First-principles data

Li$_3$FeIn$_2$O$_6$ in #12 / r2SCAN+U / heat of formation: -1.96 eV/atom
Fe$_8$Si$_2$B$_3$ in #59 / r2SCAN meta-GGA / heat of formation: -0.25 eV/atom
RbY$_3$F$_{10}$ in #186 / r2SCAN meta-GGA / heat of formation: -4.30 eV/atom
YScAu$_2$ in #38 / r2SCAN meta-GGA / heat of formation: -0.88 eV/atom